Calculated properties

Cu$_2$PtFe in Pmm2, #25; r²SCAN; states at Fermi level with spin-orbit coupling: 0.48 per eV per atom; cohesive energy with spin-orbit coupling: 4.48 eV/atom
RbK2MnH6 in Fm-3m; r²SCAN; electron density of states mass: 2.1 m_e; effective density of conduction states at 300 K: 7.8e+19 per cm³; distance to the next conduction band of its spin: 0.00 eV; hole mass: 9.4 m_e; hole density of states mass: 9.3 m_e; effective density of valence states at 300 K: 7.2e+20 per cm³
Nb$_2$TiTe$_4$ in C2/m, #12; r²SCAN; states at the Fermi level per eV per atom of its element (Ti 3d): 1.29; states at the Fermi level per eV per atom of its element (Nb 4d): 0.66; states at the Fermi level per eV per atom of its element (Te 5s): 0.006; states at the Fermi level per eV per atom of its element (Te 5p): 0.13
KTlS in P21/m; r²SCAN+rVV10; hole mass (along b): 0.61 m_e; hole mass (at 2° from a): 1.0 m_e; hole mass (at 2° from the normal to the ab plane): 3.4 m_e
IrRh$_2$Zr$_3$ in Cmmm, #65; r²SCAN; interband ε2 (3 eV): 12; interband ε2 (5 eV): 12
Al$_5$PdSr in P4/mmm, #123; r²SCAN; elastic constant (C11): 164 GPa; elastic constant (C12): 24.2 GPa; elastic constant (C13): 32.5 GPa; elastic constant (C33): 157 GPa; elastic constant (C44): 55.0 GPa; elastic constant (C66): 44.1 GPa
PtLa$_4$Te$_2$S in P2/m, #10; r²SCAN+rVV10; mean Bader basin volume (La): 23.4 Å³; mean Bader basin volume (Pt): 36.1 Å³; mean Bader basin volume (Te): 41.4 Å³; mean Bader basin volume (S): 29.7 Å³
As2Se2S in R-3m; r²SCAN+rVV10 shifted to the HSE06 gap; calculated onset above band gap: 0.21 eV; onset of direct absorption at 10 per μm: 1.39 eV; direct absorption at 589 nm: 63 per μm; efficiency of an ideal solar cell 0.5 μm thick by direct absorption: 24.7 %